Calculated properties

## aminated monoclinic HfO2(001), with 3.8 bridging NH2 and 3.8 bridging OH per nm², band of the bend of OH bonded to two Hf and Mo (the lower in wavenumber of 2 such; 2 modes per cell) at the reacting site after the step N-H* + MoO2Cl2 → N-MoO2Cl* + HCl, 1.1 nm² cell
rev-vdW-DF2 results
remark: not checked against measurements; the product may have lower forms; less sure, as it couples to atoms that were held
IR intensity per cell with the field normal to the surface: 16 km/mol

## otherwise hydrogen-covered (112̄0) face of 4H-SiC, band of the bend of SiH bonded to three C (6 modes per cell) beside the reacting site before the step SiH4(g) → SiH3* + H* (at two bonded surface atoms (bare Si and bare C)), 1.1 nm² cell
DFT (PBEsol) results
remark: not checked against measurements; less sure, as it couples to atoms that were held; rough, from few k-points
IR intensity per cell summed over both in-plane directions: 1800 km/mol

## bare Mo(110), band of the antisymmetric Mo-C stretch of C bonded to three Mo and O (mixed with the skeletal bend at C bonded to three Mo and O; one mode per cell) at the reacting site after the step Ru(dmbd)(CO)3 → Ru(dmbd)(CO)2* + CO* (dmbd = 2,3-dimethylbutadiene), 1.1 nm² cell
DFT (PBEsol) results
remark: not checked against measurements; the product may have lower forms
IR intensity per cell with the field normal to the surface: 0.1 km/mol

## (101̄0) face of beta-Si₃N₄ carrying 4.5 NH₂ sites and 4.5 NH sites per nm², band of the Si-N stretch of NH2 bonded to Si (2 modes per cell) at the reacting site after the step N-H* + HfCl4 → N-HfCl3* + HCl, 1.3 nm² cell
r2SCAN+rVV10 results
remark: not checked against measurements; the product may have lower forms
IR intensity per cell with the field normal to the surface: 9.4 km/mol

## amorphous InGaZnO₄ with a surface OH density of 6.9 nm⁻², band of the bend of OH bonded to two Zn (mixed with the bend of OH bonded to Ga and In; the lower in wavenumber of 2 such; one mode per cell) at the reacting site before the step O-SiH2(NEt2)* + H2O → O-SiH2(OH)* + HNEt2 (earlier: SiH2(NEt2)2 binds at O-H and loses NEt2 as HNEt2), 1.2 nm² cell
rev-vdW-DF2 results
remark: not checked against measurements; one small patch, and a learned potential made the glass
IR intensity per cell with the field normal to the surface: 0.0 km/mol

## zinc-blende ZnS(110) slab bearing two intact H₂S, one SH and one H for every three surface Zn atoms, band of the Mo-Cl stretch of Cl bonded to Mo (mixed with the skeletal bend at Mo bonded to Cl, two O and S; one mode per cell) at the reacting site after the step S-H* + MoO2Cl2 → S-MoO2Cl* + HCl, 1.2 nm² cell
rev-vdW-DF2 results
remark: not checked against measurements; the product may have lower forms
IR intensity per cell with the field normal to the surface: 1.6 km/mol

## (101)-oriented alpha-cristobalite SiO₂ with 4.9 Q3 Si-OH surface sites per nm², band of the Si-I stretch of I bonded to Si (mixed with the skeletal bend at SiH2 bonded to I and O; one mode per cell) at the reacting site before the step O-SiH2I* + H2O → O-SiH2(OH)* + HI (earlier: SiH2I2 binds at O-H and loses I as HI), 1.6 nm² cell
DFT (PBEsol) results
remark: not checked against measurements; less sure, as it couples to atoms that were held
IR intensity per cell with the field normal to the surface: 3.3 km/mol

## otherwise hydrogen-covered silicon (110) face, band of the rock of SiH3 bonded to Si (mixed with the rock of SiH3 bonded to Ge; 2 modes per cell) at the reacting site after the step Si2H6(g) → SiH3* + SiH3* (at two bonded surface atoms (bare Si and bare Ge)), 1.3 nm² cell
r2SCAN+rVV10 results
remark: not checked against measurements; the product may have lower forms
IR intensity per cell with the field normal to the surface: 0.7 km/mol

## bare InP(110), band of the antisymmetric N-C stretch of CH3 bonded to N (one mode per cell) at the reacting site after the step SiMe3(NMe2) → SiMe3* + NMe2*, 1.5 nm² cell
rev-vdW-DF2 results
remark: not checked against measurements; the product may have lower forms
IR intensity per cell with the field normal to the surface: 0.7 km/mol

## bare GaN(101̄0), band of the Mo-O stretch of O bonded to Ga and Mo (one mode per cell) at the reacting site after the step MoO2Cl2 → MoO2Cl* + Cl*, 1.0 nm² cell
rev-vdW-DF2 results
remark: not checked against measurements; the product may have lower forms
IR intensity per cell with the field normal to the surface: 1.5 km/mol

## hydroxylated α-Al2O3(1-102), with 4.1 terminal OH and 4.1 bridging OH per nm², band of the bend of OH bonded to three Al (the higher in wavenumber of 2 such; 4 modes per cell) at the reacting site before the step O-H* + HfCl4 → O-HfCl3* + HCl, 1.2 nm² cell
DFT (PBEsol) results
remark: not checked against measurements; rough, from few k-points
IR intensity per cell summed over both in-plane directions: 1900 km/mol

## pristine Ru(0001) slab, band of the skeletal bend at C bonded to O and Ru (mixed with the skeletal bend at Ru bonded to C and 9 Ru; 4 modes per cell) at the reacting site after the step W(CO)5* → W(CO)4* + CO* (earlier: W(CO)6 dissociates at its bond to CO), 1.0 nm² cell
DFT (PBEsol) results
remark: not checked against measurements; the product may have lower forms
IR intensity per cell with the field normal to the surface: 0.1 km/mol

## (101̄0) face of AlN whose topmost Al atoms each carry one NH₂ and whose topmost N atoms each carry one H, band of the symmetric N-H stretch of NH2 bonded to Hf (2 modes per cell) at the reacting site before the step N-H* + N-Hf(NH2)3* → (N)2Hf(NH2)2* + NH3 (earlier: HfCl4 binds at N-H and loses Cl as HCl, then NH3 replaces the grafted group's Cl with NH2, releasing HCl (three times)), 0.9 nm² cell
r2SCAN+rVV10 results
remark: not checked against measurements
IR intensity per cell with the field normal to the surface: 3.6 km/mol

## Si₀.₅Ge₀.₅(100) with each dimer bearing OH at its Si end and H at its Ge end, on alternating sides from dimer to dimer along the row, band of the Ge-H stretch of GeH bonded to Ge and two Si (one mode per cell) at the reacting site after the step O-H* + MoO2Cl2 → O-MoO2Cl* + HCl, 1.2 nm² cell
DFT (PBEsol) results
remark: not checked against measurements; one random arrangement of the alloy; the product may have lower forms; rough, from few k-points
IR intensity per cell summed over both in-plane directions: 54 km/mol

## hydroxylated anatase TiO2(001), with 4.7 terminal OH per nm², band of the bend of OH bonded to Ti (mixed with the torsion of OH bonded to Ti; the 3rd highest in wavenumber of 4 such; 2 modes per cell), 1.3 nm² cell
rev-vdW-DF2 results
remark: not checked against measurements; the real surface's full reconstruction is left out
IR intensity per cell with the field normal to the surface: 2.7 km/mol

## bare Al(111), band of the rock of CH3 bonded to N (the 2nd highest in wavenumber of 3 such; 4 modes per cell) at the reacting site after the step Hf(NMe2)4 → Hf(NMe2)3* + NMe2*, 1.1 nm² cell
rev-vdW-DF2 results
remark: not checked against measurements; the product may have lower forms
IR intensity per cell with the field normal to the surface: 4.9 km/mol